GaAs (space group F4̄3m), ordered alloy with Ge substituting for 1 of 8 Ga atoms, F4̄3m Ga₇GeAs₈ cell, zero net charge, (111)[112̄] shear deformation with all other strains free to relax | r2SCAN | d(Ga–As) of the most stretched bond at shear strain γ = 0%: 2.462 angstrom | d(Ga–As) of the most stretched bond at shear strain γ = 1.4%: 2.464 angstrom | d(Ga–As) of the most stretched bond at shear strain γ = 3.5%: 2.469 angstrom | d(Ga–As) of the most stretched bond at shear strain γ = 7%: 2.478 angstrom | d(Ga–As) of the most stretched bond at shear strain γ = 10.5%: 2.487 angstrom | d(Ga–As) of the most stretched bond at shear strain γ = 14%: 2.496 angstrom